Task: estimate the ωB97M-V/SMD//B3LYP-D4 result for Ge-Sn bond breaking by OH⁻(aq) in GeSn modeled as a GeH3-SnH3 cluster (adduct-free direct pathway, 1 M etchant, 3 added explicit waters) (remark: this method missed its lab check; the change with temperature is unreliable).
Answer: largest free energy barrier at 80 °C measured from the reactants or any preceding minimum 115.7 kJ/mol and log₁₀(k_TST/s⁻¹) per bond (80 °C, [etchant] = 1 M) -4.2

Task: estimate the ωB97M-V/SMD//B3LYP-D4 result for aqueous Si–O hydrolysis (cluster: Si(OSiH3)2(OH)-OSiH3, model for: SiO2, reagent: H2O, assisting species: H2SO4) (3 more waters included explicitly, 1 mol dm⁻³ etchant with its components already associated, proceeds associatively) (remark: this method missed its lab check; the change with temperature is unreliable).
Answer: largest free energy barrier at 80 °C measured from the reactants or any preceding minimum 85.5 kJ/mol, base-10 logarithm of the per-bond Eyring rate in s⁻¹ at 80 °C and a pre-associated etchant concentration of 1 mol L⁻¹ 0.2, largest free energy barrier at 160 °C measured from the reactants or any preceding minimum 102.8 kJ/mol and base-10 logarithm of the per-bond Eyring rate in s⁻¹ at 160 °C and a pre-associated etchant concentration of 1 mol L⁻¹ 0.6

Q: What does ωB97M-V/SMD//B3LYP-D4 give for peracetic acid (PAA) oxidation of the Si–Si bond of the Si model cluster Si(SiH3)F2–SiH3 in aqueous solution (microsolvated by 3 additional H2O, c(etchant) = 1 mol/L, oxidation in multiple steps) (remark: this method missed its lab check; the change with temperature is unreliable)?
A: The largest free energy barrier at 80 °C measured from the reactants or any preceding minimum is 68.9 kJ/mol and the log₁₀(k_TST/s⁻¹) per bond (80 °C, [etchant] = 1 M) is 2.7.

Q: What does ωB97M-V/SMD//B3LYP-D4 give for Si–N bond cleavage in Si(OSiH3)2(OH)-NHSiH3 (silicon oxynitride cluster model) via acid hydrolysis with H3O⁺ in water (explicit solvation by 3 further H2O, 1 mol dm⁻³ etchant, by an associative mechanism) (remark: this method missed its lab check; the change with temperature is unreliable; ωB97M-V's Si-N barriers are far below those from measured etch rates)?
A: The largest free energy barrier at 80 °C measured from the reactants or any preceding minimum is 59.1 kJ/mol, the log₁₀(k_TST/s⁻¹) per bond (80 °C, [etchant] = 1 M) is 4.1, the largest free energy barrier at 160 °C measured from the reactants or any preceding minimum is 75.5 kJ/mol and the log₁₀(k_TST/s⁻¹) per bond (160 °C, [etchant] = 1 M) is 3.8.

Task: estimate the ωB97M-V/SMD//B3LYP-D4 result for the aqueous Si(SiH3)(OH)2-SiH3 + H3O⁺ reaction (acid hydrolysis of the Si–Si bond in a cluster model of silicon) (adduct-free direct pathway, 1 M etchant, 3 added explicit waters) (remark: this method missed its lab check; the change with temperature is unreliable; probably too high, as the hydronium must stay beside the bond).
Answer: largest free energy barrier at 80 °C measured from the reactants or any preceding minimum 147.7 kJ/mol, log₁₀(k_TST/s⁻¹) per bond (80 °C, [etchant] = 1 M) -9.0, largest free energy barrier at 160 °C measured from the reactants or any preceding minimum 164.7 kJ/mol and log₁₀(k_TST/s⁻¹) per bond (160 °C, [etchant] = 1 M) -6.9

Task: estimate the ωB97M-V/SMD//B3LYP-D4 result for Nb–O bond cleavage in NbO(OH)2-ONbO(OH)2 (a cluster model of Nb2O5) by HCl in aqueous solution (microsolvated by 3 additional H2O, c(preassociated etchant) = 1 mol/L, entering ligand first adds to the metal center) (remark: this method missed its lab check; the change with temperature is unreliable; the metal has fewer neighbors than in many solids, so may react far more easily than its film; the metal may hold too few waters; ωB97M-V's barriers on metals are below measured ones; forms with a further bridge, which can be much lower, were left out).
Answer: largest free energy barrier at 80 °C measured from the reactants or any preceding minimum 59.8 kJ/mol and base-10 logarithm of the per-bond Eyring rate in s⁻¹ at 80 °C and a pre-associated etchant concentration of 1 mol L⁻¹ 4.0

Task: estimate the ωB97M-V/SMD//B3LYP-D4 result for the aqueous etch step in which HF plus H3O⁺ breaks the Si-O bond of SiH3-OH (3 more waters included explicitly, 1 mol dm⁻³ etchant with its components already associated, proceeds associatively) (remark: this method missed its lab check; the change with temperature is unreliable).
Answer: largest free energy barrier at 80 °C measured from the reactants or any preceding minimum 54.3 kJ/mol and base-10 logarithm of the per-bond Eyring rate in s⁻¹ at 80 °C and a pre-associated etchant concentration of 1 mol L⁻¹ 4.8

Q: What does ωB97M-V/SMD//B3LYP-D4 give for HCl attack on the germanium model cluster Ge(GeH3)(OH)2-GeH3 with Ge–Ge bond rupture in aqueous solution (1 M pre-complexed etchant, +3 explicit H2O, direct reaction, no adduct formed) (remark: this method missed its lab check; the change with temperature is unreliable; ωB97M-V's barriers for Ge and SiGe are far above those from measured etch rates)?
A: The Gibbs free energy of activation ΔG‡ at 80 °C for the greatest climb from the reactants or any previously reached minimum (whether or not on the path) is 134.5 kJ/mol and the base-10 logarithm of the per-bond Eyring rate in s⁻¹ at 80 °C and a pre-associated etchant concentration of 1 mol L⁻¹ is -7.0.

Task: estimate the ωB97M-V/SMD//B3LYP-D4 result for the aqueous oxidation of the Si-Si bond of Si(SiH3)F2-SiH3 (a cluster model of silicon) by Cl2 (3 further explicit waters, etchant at 1 mol/L, multistep oxidation) (remark: this method missed its lab check; the change with temperature is unreliable).
Answer: largest free energy barrier at 80 °C measured from the reactants or any preceding minimum 76.9 kJ/mol and log₁₀(k_TST/s⁻¹) per bond (80 °C, [etchant] = 1 M) 1.5

Q: What does ωB97M-V/SMD//B3LYP-D4 give for the NH3-promoted aqueous hydrolysis of the Si-Si bond of Si(SiH3)F2-SiH3 (Si cluster model) (explicit solvation by 3 further H2O, 1 mol dm⁻³ etchant, by an associative mechanism) (remark: this method missed its lab check; the change with temperature is unreliable)?
A: The largest free energy barrier at 80 °C measured from the reactants or any preceding minimum is 45.1 kJ/mol and the log₁₀(k_TST/s⁻¹) per bond (80 °C, [etchant] = 1 M) is 6.2.

Q: What does ωB97M-V/SMD//B3LYP-D4 give for the aqueous oxidation of the Ge-Ge bond of GeH2(GeH3)-GeH3 (a cluster model of germanium) by H2O2 with H3O⁺ (3 further explicit waters, etchant at 1 mol/L, its parts already together, one-step oxidation) (remark: this method missed its lab check; the change with temperature is unreliable; probably too high, as this functional overestimates saddles with a long O-O bond; ωB97M-V's barriers for Ge and SiGe are far above those from measured etch rates)?
A: The largest free energy barrier at 80 °C measured from the reactants or any preceding minimum is 157.3 kJ/mol and the base-10 logarithm of the per-bond Eyring rate in s⁻¹ at 80 °C and a pre-associated etchant concentration of 1 mol L⁻¹ is -10.4.

Task: estimate the ωB97M-V/SMD//B3LYP-D4 result for the aqueous cleavage of the Ti-N bond of Ti(NH2)3-NHTi(NH2)3 (a cluster model of a nitrogen-rich nitride of Ti) by HF2⁻ (3 additional explicit H₂O, etchant at 1 mol L⁻¹, path starting with binding of the new group at the metal center) (remark: this method missed its lab check; the change with temperature is unreliable; the metal has fewer neighbors than in many solids, so may react far more easily than its film; the metal may hold too few waters; ωB97M-V's barriers on metals are below measured ones; forms with a further bridge, which can be much lower, were left out).
Answer: Gibbs free energy of activation ΔG‡ at 80 °C for the greatest climb from the reactants or any previously reached minimum (whether or not on the path) 45.5 kJ/mol and log₁₀(k_TST/s⁻¹) per bond (80 °C, [etchant] = 1 M) 6.1

Task: estimate the ωB97M-V/SMD//B3LYP-D4 result for the aqueous cleavage of the Si-O bond of SiF3-OSO2OH (a cluster model of SiO2 in sulfuric acid) by HF (explicit solvation by 3 further H2O, 1 mol dm⁻³ etchant, by an associative mechanism) (remark: this method missed its lab check; the change with temperature is unreliable).
Answer: largest free energy barrier at 80 °C measured from the reactants or any preceding minimum 20.7 kJ/mol and log₁₀(k_TST/s⁻¹) per bond (80 °C, [etchant] = 1 M) 9.8

Task: estimate the ωB97M-V/SMD//B3LYP-D4 result for aqueous Si–C hydrolysis by H2O in SiC or SiCO modeled as a Si(CH2SiH3)2F-CH2SiH3 cluster (associative reaction in pure water with 3 more waters included explicitly) (remark: this method missed its lab check; the change with temperature is unreliable).
Answer: largest free energy barrier at 80 °C measured from the reactants or any preceding minimum 191.0 kJ/mol, lg(k/s⁻¹) per bond from Eyring theory in pure H2O at 80 °C -15.4, largest free energy barrier at 160 °C measured from the reactants or any preceding minimum 204.9 kJ/mol and lg(k/s⁻¹) per bond from Eyring theory in pure H2O at 160 °C -11.8

Task: estimate the ωB97M-V/SMD//B3LYP-D4 result for splitting of SiF3–CH3 (a cluster mimicking low-k organosilica) at the Si–C bond by F⁻ in water (explicit solvation by 3 further H2O, 1 mol dm⁻³ etchant, by an associative mechanism) (remark: this method missed its lab check; the change with temperature is unreliable).
Answer: Gibbs free energy of activation ΔG‡ at 80 °C for the greatest climb from the reactants or any previously reached minimum (whether or not on the path) 134.3 kJ/mol and log₁₀(k_TST/s⁻¹) per bond (80 °C, [etchant] = 1 M) -7.0

Task: estimate the ωB97M-V/SMD//B3LYP-D4 result for Si(OSiH3)(OH)2–CH3 + HF (aqueous Si–C cleavage, low-k organosilicate cluster model) (explicit solvation by 3 further H2O, 1 mol dm⁻³ etchant, by an associative mechanism) (remark: this method missed its lab check; the change with temperature is unreliable).
Answer: largest free energy barrier at 80 °C measured from the reactants or any preceding minimum 172.8 kJ/mol and log₁₀(k_TST/s⁻¹) per bond (80 °C, [etchant] = 1 M) -12.7

Q: What does ωB97M-V/SMD//B3LYP-D4 give for the aqueous cleavage of the Hf-O bond of Hf(OH)3-OZr(OH)3 (a cluster model of doped or mixed HfO2) by HCl (microsolvated by 3 additional H2O, c(preassociated etchant) = 1 mol/L, entering ligand first adds to the metal center) (remark: this method missed its lab check; the change with temperature is unreliable; the metal has fewer neighbors than in many solids, so may react far more easily than its film; the metal may hold too few waters; ωB97M-V's barriers on metals are below measured ones; forms with a further bridge, which can be much lower, were left out)?
A: The largest free energy barrier at 80 °C measured from the reactants or any preceding minimum is 83.4 kJ/mol and the base-10 logarithm of the per-bond Eyring rate in s⁻¹ at 80 °C and a pre-associated etchant concentration of 1 mol L⁻¹ is 0.5.

Q: What does ωB97M-V/SMD//B3LYP-D4 give for the aqueous cleavage of the Si-H bond of SiH(SiH3)2-H (a cluster model of silicon) by OH⁻ (no further explicit waters, etchant at 1 mol/L, associative path) (remark: this method missed its lab check; the change with temperature is unreliable; with so few waters the separated reactants lie too high, so the etchant seems too reactive)?
A: The largest free energy barrier at 80 °C measured from the reactants or any preceding minimum is 41.7 kJ/mol and the log₁₀(k_TST/s⁻¹) per bond (80 °C, [etchant] = 1 M) is 6.7.

Task: estimate the ωB97M-V/SMD//B3LYP-D4 result for aqueous-phase silicon–nitrogen bond hydrolysis assisted by NH3 in silicon nitride modeled as the Si(NHSiH3)3-NH2 cluster (explicit solvation by 3 further H2O, 1 mol dm⁻³ etchant, by an associative mechanism) (remark: this method missed its lab check; the change with temperature is unreliable; ωB97M-V's Si-N barriers are far below those from measured etch rates).
Answer: largest free energy barrier at 80 °C measured from the reactants or any preceding minimum 80.9 kJ/mol and log₁₀(k_TST/s⁻¹) per bond (80 °C, [etchant] = 1 M) 0.9

Q: What does ωB97M-V/SMD//B3LYP-D4 give for Ti-N bond breaking by aqueous HCl etchant on surface-oxidized Ti nitride (surface cluster model Ti(OH)3-NHTi(OH)3) (microsolvated by 3 additional H2O, c(preassociated etchant) = 1 mol/L, entering ligand first adds to the metal center) (remark: this method missed its lab check; the change with temperature is unreliable; the metal has fewer neighbors than in many solids, so may react far more easily than its film; the metal may hold too few waters; ωB97M-V's barriers on metals are below measured ones; forms with a further bridge, which can be much lower, were left out)?
A: The largest free energy barrier at 80 °C measured from the reactants or any preceding minimum is 16.9 kJ/mol and the base-10 logarithm of the per-bond Eyring rate in s⁻¹ at 80 °C and a pre-associated etchant concentration of 1 mol L⁻¹ is 10.4.

Task: estimate the ωB97M-V/SMD//B3LYP-D4 result for the wet-etch step in which aqueous OH⁻ cleaves Ge(OH)3-F at the Ge-F bond (explicit solvation by 3 further H2O, 1 mol dm⁻³ etchant, by an associative mechanism) (remark: this method missed its lab check; the change with temperature is unreliable).
Answer: largest free energy barrier at 80 °C measured from the reactants or any preceding minimum 26.7 kJ/mol and log₁₀(k_TST/s⁻¹) per bond (80 °C, [etchant] = 1 M) 8.9

Task: estimate the ωB97M-V/SMD//B3LYP-D4 result for the aqueous cleavage of the In-N bond of InCl2(H2O)-NH2 (a cluster model of InN) by water (3 further explicit waters, in pure water, hydrolysis) (remark: this method missed its lab check; the change with temperature is unreliable; the metal has fewer neighbors than in many solids, so may react far more easily than its film; the metal may hold too few waters; ωB97M-V's barriers on metals are below measured ones).
Answer: largest free energy barrier at 80 °C measured from the reactants or any preceding minimum 53.2 kJ/mol, lg(k/s⁻¹) per bond from Eyring theory in pure H2O at 80 °C 5.0, largest free energy barrier at 160 °C measured from the reactants or any preceding minimum 64.8 kJ/mol and lg(k/s⁻¹) per bond from Eyring theory in pure H2O at 160 °C 5.1

Q: What does ωB97M-V/SMD//B3LYP-D4 give for the aqueous cleavage of the Si-H bond of Si(SiH3)(NH2)(OH)-H (a cluster model of silicon with nitrogen) by water (associative reaction in pure water with 3 more waters included explicitly) (remark: this method missed its lab check; the change with temperature is unreliable; probably overstates the barrier, as another protonated group would leave first)?
A: The largest free energy barrier at 80 °C measured from the reactants or any preceding minimum is 90.6 kJ/mol, the lg(k/s⁻¹) per bond from Eyring theory in pure H2O at 80 °C is -0.5, the largest free energy barrier at 160 °C measured from the reactants or any preceding minimum is 104.2 kJ/mol and the lg(k/s⁻¹) per bond from Eyring theory in pure H2O at 160 °C is 0.4.

Q: What does ωB97M-V/SMD//B3LYP-D4 give for the cleavage of the Si-N bond in Si(NHSiH3)3-NH2 (a Si3N4 model cluster) by aqueous F⁻ (explicit solvation by 3 further H2O, 1 mol dm⁻³ etchant, by an associative mechanism) (remark: this method missed its lab check; the change with temperature is unreliable; ωB97M-V's Si-N barriers are far below those from measured etch rates)?
A: The largest free energy barrier at 80 °C measured from the reactants or any preceding minimum is 71.0 kJ/mol and the log₁₀(k_TST/s⁻¹) per bond (80 °C, [etchant] = 1 M) is 2.4.